Q: What does r²SCAN shifted to the HSE06 gap give for monoclinic F8ThZr in P21/c, no. 14?
A: The refractive index extrapolated to infinite wavelength is 1.55, the clamped-ion dielectric permittivity ε(∞) is 2.42, the refractive index at a wavelength of 589 nm is 1.57, the double refraction at long wavelengths is 0.019, the 589 nm birefringence is 0.020 and the reciprocal dispersive power is 80.

Task: estimate the r²SCAN shifted to the HSE06 gap+SOC result for monoclinic Cs2O6PuRb2 in C2/m, no. 12.
Answer: refractive index extrapolated to infinite wavelength 1.82, clamped-ion dielectric permittivity ε(∞) 3.30, refractive index at a wavelength of 589 nm 1.90, double refraction at long wavelengths 0.034, 589 nm birefringence 0.049 and E_onset (direct absorption, α = 1/μm) 2.71 eV

Q: What does r²SCAN+U shifted to the HSE06 gap give for triclinic BaCo2CuF8 in P-1, no. 2?
A: The refractive index extrapolated to infinite wavelength is 1.52, the clamped-ion dielectric permittivity ε(∞) is 2.30, the refractive index at a wavelength of 589 nm is 1.53, the double refraction at long wavelengths is 0.064, the 589 nm birefringence is 0.072 and the reciprocal dispersive power is 45.

Q: What does r²SCAN shifted to the HSE06 gap give for monoclinic InNa3O6Tl2 in C2/m, no. 12?
A: The refractive index extrapolated to infinite wavelength is 2.05, the clamped-ion dielectric permittivity ε(∞) is 4.19, the refractive index at a wavelength of 589 nm is 2.15, the double refraction at long wavelengths is 0.108, the 589 nm birefringence is 0.119 and the E_onset (direct absorption, α = 1/μm) is 2.89 eV.

Task: estimate the r²SCAN+rVV10 shifted to the HSE06 gap result for KLuPo2 in P63/mmc.
Answer: refractive index extrapolated to infinite wavelength 2.73, clamped-ion dielectric permittivity ε(∞) 7.43, refractive index at a wavelength of 589 nm 3.25, double refraction at long wavelengths 0.192, 589 nm birefringence 0.467 and E_onset (direct absorption, α = 1/μm) 2.30 eV

Task: estimate the r²SCAN shifted to the HSE06 gap result for cubic Ra2CmOsO6 in Fm-3m, no. 225.
Answer: refractive index extrapolated to infinite wavelength 2.28, clamped-ion dielectric permittivity ε(∞) 5.19, refractive index at a wavelength of 589 nm 2.44, E_onset (direct absorption, α = 1/μm) 2.54 eV, calculated offset of the absorption onset above the band gap 0.78 eV and E_onset (direct absorption, α = 10/μm) 2.68 eV

Q: What does r²SCAN+U shifted to the HSE06 gap give for monoclinic As4Co3Mg3O16 in P21/c, no. 14?
A: The refractive index extrapolated to infinite wavelength is 1.77, the clamped-ion dielectric permittivity ε(∞) is 3.14, the refractive index at a wavelength of 589 nm is 1.80, the double refraction at long wavelengths is 0.035, the 589 nm birefringence is 0.037 and the reciprocal dispersive power is 41.

Task: estimate the r²SCAN+rVV10 shifted to the HSE06 gap result for SiF4 in I-43m.
Answer: refractive index extrapolated to infinite wavelength 1.31, clamped-ion dielectric permittivity ε(∞) 1.72, refractive index at a wavelength of 589 nm 1.32, reciprocal dispersive power 140, E_onset (direct absorption, α = 1/μm) 11.13 eV and calculated offset of the absorption onset above the band gap 0.82 eV